formula  space group  case  theory  remark  result  lab value
MgCd3Te4  P21/m  -  DFT (r2SCAN)  -  volume 28.1 Å³/atom  -
6H-SiC  P63mc  +1.5% shear strain between [1-100] and [11-20]  hybrid DFT (HSE06)  -  calculated smallest direct gap 4.112 eV; hole mass (harmonic mean over directions) 0.670 m_e; median energy of the optical transitions 8.897 eV; energy relative to the unstrained cell 1.487 meV/atom; shear stress 3.093 GPa  unstrained SiC (6H, P63mc): hole mass 1 m_e (single overall value); unstrained SiC (cubic, F-43m): smallest direct gap 6.0 eV (300 K)
AuCu3-type Al3Pu  -  -  DFT (PBEsol)  not the ground state  density of states within about 0.2 eV of the Fermi level 1.944 states/eV per atom; mean Fermi velocity 1.462 10⁵ m/s; spin polarisation near the Fermi level 73.19 %; largest spin moment on one atom 4.774 μB  -
Al2Ga4P3As3  Pm  +1.2% uniaxial strain along [100]  HSE06@PBE  -  calculated smallest direct gap 1.986 eV  -
TeAsI  P3m1  -  sX-LDA  -  calculated band gap 1.22 eV  -
AgSc2  I4/mmm  -  AM05  -  volume 21.2 Å³/atom  -
BaCaSbBr  R-3m  -  DFT (PBEsol)  -  mean electron effective mass 0.64 m_e  -
CoSbSe4  C2/m  -  rVV10  -  formation energy -0.18 eV/atom  -
Mn3Cr  Pm-3m  -  WC  -  calculated band gap 0.00 eV  -
NbSn2S4Se2  P3m1  -  r2SCAN+D3(BJ)  -  density of states within about 0.2 eV of the Fermi level 0.331 states/eV per atom  -
Al2Ru  I4/mmm  +2% uniaxial strain along [110]  DFT (r2SCAN)  -  lattice constant a 3.150 Å; lattice constant c 8.382 Å; density 6.191 g/cm³; mean distance to the nearest neighbour 2.579 Å; shortest distance from Ru to its first shell of neighbours 2.579 Å; longest distance from Ru to its first shell of neighbours 3.150 Å  unstrained Al2Ru (Fddd): density 6.206 g/cm³ (X-ray)
Pd6YSb  P4/mmm  +1.2% uniaxial strain along [001]  DFT (PBEsol)  -  volume 16.3 Å³/atom  -